First-principles data

diamond (C), Va_C–Va_C pair, total magnetic moment 1 μB for q = -1 and 0 μB for q = -2 / DFT (r2SCAN) (remark: the spin is unsure; may be a broken-symmetry spin state; this method missed its lab check) / (-/2-) defect level above the top of the valence band: 2.59 eV / (-/2-) defect level below the bottom of the conduction band: 1.77 eV
SiFCH3* dissociating to CH3* + SiF* on Mo/Si-terminated tetragonal MoSi2 (110) / harmonic transition-state theory on optB88-vdW//rev-vdW-DF2 (remark: the same calculation in rev-vdW-DF2 missed its lab check on barriers) / log₁₀ of the forward rate constant kf (s⁻¹) at 200 °C: 4.1 / log₁₀ of the forward rate constant kf (s⁻¹) at 300 °C: 5.4 / log₁₀ of the forward rate constant kf (s⁻¹) at 400 °C: 6.4 / log10 kb (s⁻¹ per site, unit coverages) at 300 °C: 9.9